Calculated properties

gas-phase reaction RhCl(PF3)2 + SiH4 → RhH(PF3)2 + SiH3Cl
functional: PBE0-D3(BJ)
remark: not checked against measurements
ΔS(298 K, 1 bar) for the reaction: 25 J/(mol K)